Calculated properties

1. FeIr3 (space group #217): DFT (r2SCAN) E_f -0.03 eV atom⁻¹
2. RhVS4 (space group P-1): r2SCAN+rVV10 highest magnetic moment on any atom 1.63 μB, net magnetization 0.00 T, magnitude of the spin polarization at the Fermi level 0.00 %
3. Ba23Ca17O40 (space group #143), nonmagnetic calculation: DFT (r2SCAN) theoretical density 5.02 g cm⁻³, cohesive energy of the solid 5.34 eV atom⁻¹
4. AuPd3V2 (space group #8), double counting: fixed, bands: r2scan, kelvin: 600: r2SCAN+DMFT at 600 K with a fixed double counting spectral weight on magnetic ions normalised to the total at the poorer edge of the DMFT energy gap, assigned 0 if there is no gap or a broad band sets it 0.00 %